orthorhombic AuY3 (Cmcm) was studied in r2SCAN meta-GGA, where its computed E_g^SOC equals 0.00 eV. Within r2SCAN meta-GGA, orthorhombic Au2LaNi (Cmcm) is found to have a computed E_g^SOC of 0.00 eV. Within r2SCAN meta-GGA, orthorhombic Cu5Pt6Ti (Cmmm) is found to have a computed E_g^SOC of 0.00 eV. monoclinic Au4Pd3Pt2 (C2/m) was studied in r2SCAN meta-GGA, where its computed E_g^SOC equals 0.00 eV.